compound	symmetry	system	theory	remark	isotropic ¹³C hyperfine coupling constant [MHz]	anisotropic ¹³C HFC A_aniso (A∥ = A_iso + 2A_aniso) [MHz]
cubic diamond (carbon)	-	(Ge_{C} + N_{C}) complex, charge 0, spin 1/2, about Cs symmetry, nucleus: C with 4 C at 1.53 to 1.54 Å, 3.72 Å from the atom with the most spin, mean of 2 alike	r2SCAN on HSE06 geometries	in a test radical the isotropic part was over 25% off the all-electron value	15.0	1.31
4H-silicon carbide	P63mc	(Si_{C} + Si_{C}) complex, 4H polytype, charge +1, spin 1/2, on the hexagonal site of C and the hexagonal site of C, about Cs symmetry, nucleus: C with 4 Si at 1.81 to 1.91 Å, 3.23 Å from the atom with the most spin	r2SCAN on HSE06 geometries	in a test radical the isotropic part was over 25% off the all-electron value	2.75	2.44